Computed values

formula; functional; remark; dissociation energy at 0 K [eV]
gas-phase dissociation AlH3(SMe2) → AlH3 + Me2S; ωB97M-V//ωB97X-D3(BJ); not checked against measurements; 0.87